Computed values

Compound; Symmetry; Case; Functional; Remark; Result
CsRb4F5; C2/m; (010) surface, 8.0 Å film; optPBE-vdW; -; IP 5.5 eV
Sc2Ge2Se5; Cm; neutral Se vacancy (site 1 of 5), 36-atom cell; r2SCANh; doubtful; "calculated widest DOS gap near the Fermi level E_F 0.740 eV; calculated gap between the highest occupied and lowest unoccupied levels 0.740 eV"
As6 Ca4 Cu8 Ge1 Si1; I-42m; -; BEEF-vdW; -; mean atomic volume 18 Å^3/atom
As4 Ga1 In5 P2; P3m1; point defect Ga(In)^0 (site 2 of 5), 36-atom cell, from the pure elements; AM05; doubtful: it includes the strain energy of another functional's geometry; formation energy E_f -0.3 eV
I3 K2 Na1; Immm; -; r²SCAN; -; mean atomic volume 41 Å^3/atom
Sb2 Sc1 Y1; P-3m1; -; PBEsol; without LO-TO splitting; maximum zone-center phonon frequency (no LO-TO splitting) 252 cm-1
(11-20)-oriented H1 K1 S1 surface; R3m; 9.8 Å film; r2SCAN+rVV10; -; IP 5.1 eV
Ba2 F6 Ni1; P-3m1; -; r²SCAN; doubtful; electron effective mass 4.96 m_0
Ga1 La3 Mn1 S7; P63; -; HSEsol; not the ground state; "calculated widest DOS gap near the Fermi level E_F 2.609 eV; calculated gap between the highest occupied and lowest unoccupied levels 2.609 eV; maximum site-projected spin moment 4.482 μB"
Ge1 S5 Sc5; -; thin (100)-oriented layer, about 11 Å thick (on the ordered crystal's own axes), with Y for the outermost Sc; LDA; -; electronic DOS in a window of about ±0.2 eV centered on the Fermi energy 0.281 states/eV per atom
Al1 Ir2 Nb1 Sr1; I-4m2; -; PBEsol; -; electronic DOS in a window of about ±0.4 eV centered on the Fermi energy 0.801 states/eV per atom
TiPt; -; (110) film, about 8 Å thick, with Pd for the outermost Pt; HSE06; -; WF 4.1 eV